CdTe, Ni incorporated on the Cd sublattice (NiCd) | r²SCAN+rVV10 | Bader charge of the Ni atom in charge state 0 0.46 e | Bader charge of the Ni atom in charge state -1 0.26 e
Al8SbAs7 in F-43m, interstitial Ni, an ordered alloy | r2SCAN | Bader charge of the Ni atom in charge state +1 -0.22 e | Bader charge of the Ni atom in charge state 0 -0.46 e